Computed values

When a neutral missing Ti atom (site 1 of 2) in Ti4VCrN6 (space group C2/m, no. 12) (supercell size: 24 atoms) is calculated with DFT (r2SCAN) (remark: doubtful: the cells may be in different spin or electronic states, so their differences needn't come from the stated change), the average DOS within approximately ±0.4 eV of the Fermi level is 0.317 states/eV per atom, the spin polarization near the Fermi level is -17.33 % and the cell spin magnetic moment is 2.241 μ_B.
We ran DFT (r2SCAN) on Sc5IrPt4 (space group P4/mmm, no. 123) and found that its average DOS within approximately ±0.4 eV of the Fermi level is 0.565 states/eV per atom.